{"compound": "N2O on the DMBD-covered Ru(0001) surface (1.3 DMBD nm⁻²)", "system": "1.59 nm² cell, dmbd: 2,3-dimethylbutadiene", "method": "rev-vdW-DF2", "minimum bond length from adsorbed-species nitrogen to surface ruthenium [Å]": 1.99, "minimum bond length from adsorbed-species oxygen to surface ruthenium [Å]": 2.10, "intra-adsorbate N–N bond length [Å]": 1.38, "internal N-O bond length of the adsorbate [Å]": 1.38}